Computed values

At the Stillinger-Weber (force field) level, Cd2ZnSe2Te (No. 8) shows an average volume per atom of 27.8 Å³ per atom. At the PBEsol+D3(BJ) level, Rb10CuAuO4Te2 (No. 139) shows a ΔH_f of -1.07 eV per atom. At the DFT-LDA level, a sheet of PdGeS3 (remark: doubtful: this method may have relaxed the cell to another structure than the given one) shows an ionization energy of 6.40 eV. At the GGA-PBEsol level, Ta3Al (No. 63) shows an average volume per atom of 17.0 Å³ per atom. According to r²SCAN, TiNi2Al (Fm-3m) has a density of states N(E) averaged over approximately E_F ± 0.4 eV of 0.735 states/eV per atom. At the HSE level, niobium at the zirconium position (12-fold site) in Zr6SiSb2 (No. 157) (1 out of 18) shows a density of states N(E) averaged over approximately E_F ± 0.4 eV of 0.500 states/eV per atom. At the PBEsol+DMFT level, tin at the silicon position in CrMnIrSi (No. 216) (1 out of 8) shows a largest lasting magnetic moment of any d shell in the paramagnetic regime of 3.464 μB and a largest instantaneous d-shell magnetic moment of 3.648 μB. At the optB86b-vdW level, a neutral aluminum interstitial in Mg9In2Al (No. 123) (supercell of 48 atoms) shows a density of states N(E) averaged over approximately E_F ± 0.4 eV of 0.397 states/eV per atom. According to GGA-PBEsol, neutral aluminum on the indium site in Hf9In2Al (No. 123) (supercell of 24 atoms) has a density of states N(E) averaged over approximately E_F ± 0.4 eV of 0.808 states/eV per atom. At the OFR2 level, As substituting for Se (site 1 of 5) in Pt4SSe5Te2 (P3m1) (1 in 15) (remark: doubtful: it includes the strain energy of another functional's geometry) shows a substitution energy of 0.13 eV. At the r2SCAN+SOC level, Sn substituting for In in CsCl-type RhIn (Pm-3m) (1 in 16) shows a substitution energy of 0.38 eV. At the r²SCAN level, a neutral missing carbon atom (next to 2 Si) in ordered Sn0.5Si3.5C (No. 8) (30-atom cell, chemical potentials of the pure elements) shows a formation energy of 1.47 eV. At the MACE-MPA-0 (machine-learned potential) level, a neutral missing oxygen atom (next to 1 Ga and 1 Ge) in Sr3Ga3Ge2TaO14 (No. 150) (46-atom cell, chemical potentials of the pure elements) shows a formation energy of 4.06 eV. At the HISS level, the Co5Cu(11-20) surface (No. 187) (thickness t = 3.7 Å) (remark: doubtful: the run may have ended in a false, metastable or unconverged electronic or spin state) shows an electron work function of 4.12 eV. According to HISS+SOC, BaTiO3 (C2/m) has a computed band-gap energy of 6.16 eV. Measurements on BaTiO3 (tetragonal, P4mm) find a band gap of 3.3 eV. At the HSE level, Mg2HfPt3 (No. 164) shows a computed band-gap energy of 0.00 eV.